HSE06@PBE predicts that Zn$_{3}$Se$_{2}$S (Cmc2$_{1}$, No. 36) has a calculated bandgap energy of 2.67 eV.

GW (G0W0@PBE) predicts that Ta3NbN4 (C2) (+3.38% shear strain between [010] and [100]) has a calculated bandgap energy of 0.69 eV.

PBE predicts that WMo$_{3}$S$_{8}$ (Imm2, No. 44) (strained +5.4% in shear between [100] and [001]) has a calculated bandgap energy of 0.81 eV.

HSE03 gives pyrochlore Y$_{2}$Mn$_{2}$O$_{7}$ a calculated bandgap energy of 2.58 eV.

LDA gives NbCrN$_{2}$ (P3m1, No. 156) a calculated bandgap energy of 0.00 eV.

revTPSS gives LiSbS$_{2}$ (Pmmm, No. 47) a calculated bandgap energy of 0.00 eV.

As measured, KTa0.5Nb0.5O3 (alloy) at ambient pressure has a band gap of 3.6 eV. PBE predicts that K$_{2}$TaNbO$_{6}$ (Fm$\bar{3}$m, No. 225) (external pressure of 5 GPa) has a calculated bandgap energy of 1.96 eV.

r²SCAN+rVV10 predicts that BaSr$_{2}$Sn$_{3}$O$_{9}$ (P4/mmm, No. 123) (same cell size and shape as BaSr$_{2}$Ti$_{3}$O$_{9}$) has a calculated bandgap energy of 3.73 eV.